LiGdSn (P63mc) / r²SCAN / mean Bader charge (Li): 0.84 e / mean Bader charge (Gd): 1.41 e / mean Bader charge (Sn): -2.25 e
monoclinic La5O4(SeO3)2Br3 (C2/m, No. 12) / r²SCAN / mean Bader charge (La): 2.17 e / mean Bader charge (Se): 2.09 e / mean Bader charge (Br): -0.74 e / mean Bader charge (O): -1.28 e
Cs2U3(HPO3)4(PO4)2 (C2/m) / r2SCAN+U / mean Bader charge (Cs): 0.92 e / mean Bader charge (U): 2.80 e / mean Bader charge (H): -0.59 e / mean Bader charge (P): 3.74 e / mean Bader charge (O): -1.52 e
trigonal Li3YBi2 (P-3m1, No. 164) / r²SCAN / mean Bader charge (Li): 0.86 e / mean Bader charge (Y): 1.72 e / mean Bader charge (Bi): -2.15 e
tetragonal YSc12Al3 (P4/mmm, No. 123) / r²SCAN / mean Bader charge (Sc): 0.66 e / mean Bader charge (Al): -2.37 e
orthorhombic SrCa3Mn3TiO12 (Amm2, No. 38) / r2SCAN+U / mean Bader charge (Sr): 1.62 e / mean Bader charge (Ca): 1.64 e / mean Bader charge (Mn): 2.04 e / mean Bader charge (Ti): 2.37 e / mean Bader charge (O): -1.25 e
trigonal TlPbCrCl6 (P312, No. 149) / r2SCAN+U+rVV10 / mean Bader charge (Tl): 0.80 e / mean Bader charge (Pb): 1.34 e / mean Bader charge (Cr): 1.67 e / mean Bader charge (Cl): -0.64 e
Cs2KPdF6 (I4/mmm) / r²SCAN / mean Bader charge (Cs): 0.92 e / mean Bader charge (K): 0.89 e / mean Bader charge (Pd): 1.59 e / mean Bader charge (F): -0.72 e
hexagonal Mo15S19 (P63/m, No. 176) / r²SCAN / mean Bader charge (Mo): 1.03 e / mean Bader charge (S): -0.81 e
MgZn5Ga2 (Immm) / r²SCAN / mean Bader charge (Mg): 1.54 e / mean Bader charge (Zn): -0.06 e / mean Bader charge (Ga): -0.61 e
monoclinic RhZr2Te4 (C2/m, No. 12) / r2SCAN+rVV10 / mean Bader charge (Rh): -0.19 e / mean Bader charge (Zr): 1.60 e / mean Bader charge (Te): -0.75 e
CaMn3O6 (P21/c) / r2SCAN+U / mean Bader charge (Ca): 1.61 e / mean Bader charge (Mn): 1.87 e / mean Bader charge (O): -1.20 e